Computed values

formula; space group; system; experimental value; functional; remark; result
Cd₃Hg₂Zn₂Te₇; R3m; ε_biax = +2.25% in the (0001) plane; -; PBE; -; out-of-plane strain normal to (0001) -1.566 %
ScAsSe₂Te; R3m; -; -; B3LYP; -; calculated smallest direct gap 1.000 eV
Ni₃Pd; Pmmn; -; -; SCAN; doubtful: it includes the strain energy of another functional's geometry; enthalpy of formation 0.05 eV per atom
wurtzite CdSe; -; uniaxial strain ∥ [0001]: +1.5%; unstrained CdSe (P63mc): band gap = 1.8 eV (295 K); PBE; -; calculated VBM–CBM gap 0.62 eV